Computed values

Na2AsPS4 in P1, +1% uniaxial deformation along [001]
functional: r2SCAN
lowest zone-centre optic mode frequency (negative when imaginary): 61.73 cm⁻¹
ε∞ (isotropic average): 4.842
direction-averaged n(0): 2.200

Ca2PdCuP2 in P-6m2
functional: r2SCAN
lowest zone-centre optic mode frequency (negative when imaginary): 85.64 cm⁻¹

Gd2La2ON3 in Pm
functional: r2SCAN
lowest zone-centre optic mode frequency (negative when imaginary): 92.19 cm⁻¹

In2HfO5 in Cmcm
functional: PBEsol
lowest zone-centre optic mode frequency (negative when imaginary): 74.66 cm⁻¹
ε∞ (isotropic average): 4.257
isotropic average of the lattice thermal conductivity tensor at 300 K: 6.604 W/(m·K)
average lattice thermal conductivity of the isotopically pure crystal at 300 K: 6.612 W/(m·K)
direction-averaged n(0): 2.063